Computed values

monoclinic HfO2 (space group P21/c), N on O's site next to N on O's site, charge +1, spin 1/2, on the O site with 3 Hf at a mean 2.08 Å and the O site with 3 Hf at a mean 2.08 Å, about C1 symmetry, nucleus: Hf with 6 O at 2.05 to 2.25 Å and 1 N at 2.19 Å, 2.19 Å from the atom with the most spin by PBEsol on HSE06 geometries (remark: the isotropic part lacks core polarization) -> isotropic ¹⁷⁷Hf hyperfine coupling a -7.04 MHz, axial ¹⁷⁷Hf hyperfine coupling b (A∥ = a + 2b) 0.79 MHz